Crystal	Space group	System	Theory	Remark	Result
(11-20)-oriented Ta₂AlC MAX phase surface	-	film thickness 7.7 Å	vdW-DF3-opt1	-	density of states within about 0.2 eV of the Fermi energy 0.685 states/eV per atom
Sc2PdAg	P4/mmm	-	vdW-DF3-opt2	-	density of states within about 0.2 eV of the Fermi energy 0.866 states/eV per atom; mean magnitude of the group velocity on the Fermi surface 4.413 10⁵ m/s
(0001)-oriented hexagonal Mg₄In₃ surface	#176	film thickness 7.9 Å	GGA-PBEsol	doubtful	density of states within about 0.2 eV of the Fermi energy 0.389 states/eV per atom
Zr3RhCo2Ga3	P-62m	-	HSE	-	density of states within about 0.2 eV of the Fermi energy 0.422 states/eV per atom
monoclinic V₄Mo₅	#12	-	vdW-DF2	-	density of states within about 0.2 eV of the Fermi energy 0.640 states/eV per atom
Ag4ZnIn2	C2/m	(100) surface, 11.9 Å film	WC	doubtful	density of states within about 0.2 eV of the Fermi energy 0.422 states/eV per atom
Sc₄Pd₂Ag	-	slab model of the (0001) surface, thickness ≈ 15 Å, indices referred to the ordered cell, Zr substituted for the outermost Sc	GGA-PBEsol	-	density of states within about 0.2 eV of the Fermi energy 1.110 states/eV per atom
(100)-oriented orthorhombic Au₂In surface	#36	film thickness 6.6 Å	vdW-DF-cx	doubtful: the cells may differ in a second way, such as a distortion that only some of them made, so their differences needn't come from the stated change	density of states within about 0.2 eV of the Fermi energy 0.368 states/eV per atom
2H-niobium ditelluride	#194	-	rev-vdW-DF2	-	density of states within about 0.2 eV of the Fermi energy 0.973 states/eV per atom
BaSr2Zn	-	(110) film, about 8 Å thick (on the ordered crystal's own axes)	N12	-	density of states within about 0.2 eV of the Fermi energy 1.183 states/eV per atom
Sr4YTe5	I4/m	(110) surface, 21.7 Å film	r²SCAN	-	density of states within about 0.2 eV of the Fermi energy 0.329 states/eV per atom
(010)-oriented orthorhombic NbMo₄ surface	#69	film thickness 4.5 Å	r²SCAN	-	density of states within about 0.2 eV of the Fermi energy 0.859 states/eV per atom
monoclinic Ti₂MnTe₆	#12	two-dimensional crystal, 2L	rVV10	-	density of states within about 0.2 eV of the Fermi energy 0.490 states/eV per atom; spin polarisation near the Fermi level -7.40 %; largest local magnetic moment (spin contribution) 2.965 μ_B
(110)-oriented tetragonal Mg₅AgIn₄ surface	#123	film thickness 6.9 Å	GGA-PBEsol	-	density of states within about 0.2 eV of the Fermi energy 0.564 states/eV per atom
(11-20)-oriented trigonal PtCu₄Ga surface	#164	film thickness 6.2 Å	r²SCAN	-	density of states within about 0.2 eV of the Fermi energy 0.351 states/eV per atom
Sc4Pd5Ag	P4/mmm	(110) surface, 7.0 Å film	rev-vdW-DF2	-	density of states within about 0.2 eV of the Fermi energy 0.635 states/eV per atom
(11-20)-oriented rhombohedral La₂PTe surface	#160	film thickness 8.5 Å	HSE	-	density of states within about 0.2 eV of the Fermi energy 0.372 states/eV per atom
(110)-oriented cubic VRuRhZn surface	#216	film thickness 4.2 Å	GGA-PBEsol	doubtful	density of states within about 0.2 eV of the Fermi energy 0.707 states/eV per atom
tetragonal LaHf₂Ir₂	#139	-	GGA-PBEsol	-	density of states within about 0.2 eV of the Fermi energy 0.829 states/eV per atom; Hill shear modulus 34.35 GPa; E_Hill 95.35 GPa; elastic stiffness constant C11 193.2 GPa; elastic stiffness constant C12 118.1 GPa; elastic stiffness constant C13 114.8 GPa
(10-10)-oriented rhombohedral Pd₂NiAu surface	#166	film thickness 6.4 Å	HISS	-	density of states within about 0.2 eV of the Fermi energy 0.231 states/eV per atom; spin polarisation near the Fermi level -14.99 %; largest local magnetic moment (spin contribution) 1.571 μ_B
CoPd3	R-3m	(11-20) surface, 5.4 Å film	GGA-PBEsol	-	density of states within about 0.2 eV of the Fermi energy 1.261 states/eV per atom; spin polarisation near the Fermi level -45.90 %; largest local magnetic moment (spin contribution) 2.115 μ_B
(100)-oriented monoclinic IrPt₂B₂ surface	#12	film thickness 12.1 Å	optB86b-vdW	-	density of states within about 0.2 eV of the Fermi energy 0.442 states/eV per atom
monoclinic PtPd₃Se₈	#12	two-dimensional crystal, 2L	rVV10	-	density of states within about 0.2 eV of the Fermi energy 0.413 states/eV per atom
(001)-oriented tetragonal Zr₂N surface	#141	film thickness 4.8 Å	HSE	-	density of states within about 0.2 eV of the Fermi energy 0.492 states/eV per atom
(11-20)-oriented trigonal Pd₂CuIn surface	#156	film thickness 5.8 Å	r²SCAN	-	density of states within about 0.2 eV of the Fermi energy 0.529 states/eV per atom
Hf4ZrC2N3	C2/m	(110) surface, 9.1 Å film	GGA-PBEsol	-	density of states within about 0.2 eV of the Fermi energy 0.400 states/eV per atom
(110)-oriented cubic HfIr₂Zn surface	#225	film thickness 11.0 Å	GGA-PBEsol	doubtful	density of states within about 0.2 eV of the Fermi energy 0.483 states/eV per atom
(110)-oriented tetragonal FeCo₅ surface	#123	film thickness 6.9 Å	rev-vdW-DF2	-	density of states within about 0.2 eV of the Fermi energy 1.249 states/eV per atom; spin polarisation near the Fermi level -69.99 %; largest local magnetic moment (spin contribution) 2.829 μ_B
(11-20)-oriented trigonal HfNbCSn surface	#164	film thickness 8.2 Å	r²SCAN+SOC	-	density of states within about 0.2 eV of the Fermi energy 0.515 states/eV per atom
(110)-oriented tetragonal MgYAu₂ surface	#123	film thickness 7.2 Å	DFT-LDA	-	density of states within about 0.2 eV of the Fermi energy 0.578 states/eV per atom
(100)-oriented tetragonal BaZn₂AsSb surface	#129	film thickness 4.8 Å	mBEEF	-	density of states within about 0.2 eV of the Fermi energy 0.333 states/eV per atom
(100)-oriented orthorhombic InAu₂Sb surface	#59	film thickness 6.6 Å	GGA-PBEsol	-	density of states within about 0.2 eV of the Fermi energy 0.343 states/eV per atom